DFT results

According to r2SCAN+rVV10, UHIBr [R3m] has a formation enthalpy of -1.20 eV atom⁻¹.
According to DFT-r2SCAN, Sc3AuZn8 [R3m] has a mean net atomic charge of Sc from Bader analysis of 1.47 e, a mean net atomic charge of Au from Bader analysis of -0.98 e and a mean net atomic charge of Zn from Bader analysis of -0.43 e.
According to DFT-HSE06, CeIClF [R3m] has a computed smallest valence-to-conduction band separation at the same k-point of 4.04 eV.
According to DFT-r2SCAN, Mn$_5$As [Cmmm] has an elastic stiffness constant C$_{11}$ of 141 GPa, an elastic stiffness constant C$_{12}$ of 48.3 GPa, an elastic stiffness constant C$_{13}$ of 60.3 GPa, an elastic stiffness constant C$_{22}$ of 104 GPa, an elastic stiffness constant C$_{23}$ of 50.8 GPa and an elastic stiffness constant C$_{33}$ of 129 GPa.